DFT results

Calculations on RuO4 adsorbed on a full inhibitor layer of 1,2,4-triazole (bound by triazole + OH* → C2H2N3* + H2O; 3.4 per nm²) on a-SiO2 with a surface OH coverage of 4.1 per nm² (1.45 nm² cell) with r2SCAN+rVV10 (remark: one patch of a glass that a learned potential made; the slab has a lower form) yield a shortest distance from the molecule's Ru to an inhibitor's N of 3.00 Å, a height of the precursor's Ru above the undisturbed layer's top heavy atom of -0.6 Å and a net Bader charge of the adsorbed molecule of -0.06 e. Calculations on an In atom (bonded to 5 O; 3.58 Å from the defect) at interstitial H (charge +1; as a hydroxyl; nearest metals Zn at 2.4 Å, Zn at 2.5 Å, In at 2.7 Å, Ga at 3.5 Å and In at 3.6 Å) in a-InGaZnO4 (low density, 5.24 g/cc) with r²SCAN (remark: not checked against measurements; a learned potential made the glass; without the cell's charged background, about 0.2 eV higher per unit of positive charge; with the core hole its sign may differ) yield an initial-state In 1s binding-energy shift (relative to its element's mean in the defect-free film) of -0.50 eV and an initial-state In 1s binding-energy shift (relative to the same atom without the defect) of -0.03 eV. With rev-vdW-DF2, we obtain for the reaction Si2H6* → SiH3SiH2* + H* on Mo(110) precovered with 5.3 Cl per nm² (1.12 nm² cell) (remark: not checked against measurements; an adsorbate has partly split; it may split as it lands; the layer rearranges into a higher form than its reference, and a lower one may exist; an adsorbed state may be short-lived) a reaction energy (each species adsorbed separately) of 0.05 eV. Calculations on a surface O atom (bonded to 3 Hf, and to O of the adsorbate; 1.3 Å below the adsorbate-free surface's top heavy atom) beside adsorbed atomic O on surface-hydroxylated m-HfO2(-111) (2.3 OH_t and 2.3 OH_br per nm²) (coverage 0.76 per nm²) with r2SCAN ΔSCF on r2SCAN+rVV10 geometries (remark: its lab check passed, but had no case like this; less sure, as electrons probably drifted into a level that the hole pulls down) yield a core-level O 1s binding energy (from the vacuum level of the adsorbate-free surface, calibrated to one measured line) of 537.59 eV, a core-level O 1s binding-energy shift (relative to the substrate's own line) of 2.39 eV and a final-state (screening) part of the O 1s shift (relative to the substrate's own line) of 0.36 eV.